Computed values

PdScLiGe in P-43m, No. 215, (111) biaxial strain, ε = -1.5% by EV93 → mean density of states in a window of roughly ±0.4 eV centred on EF 0.458 states/eV per atom
Cu₃Ni₄Co in P2/m, No. 10, (001) biaxial strain, ε = +1% by WC → mean density of states in a window of roughly ±0.2 eV centred on EF 1.130 states/eV per atom, spin polarization around the Fermi energy -62.30 %, maximum local spin moment 1.730 μ_B
ZnGaSnBi3 in Imm2 by DFT (r2SCAN) → bulk modulus K 41 GPa
cubic VCaO₃, in the unit cell of SrVO₃ by PBEsol+DMFT → calculated bandgap energy 0.00 eV